Computed values

tetragonal CoMn2V3 [#123] | DFT-r2SCAN (remark: doubtful: the cell isn't fully relaxed) | magnetic moment 0.36 μB/atom
monoclinic SnCaSr2Te2Se2 [#10], +1.2% shear deformation between [001] and [010] | DFT-r2SCAN (remark: without LO-TO splitting) | highest zone-center phonon 211 cm-1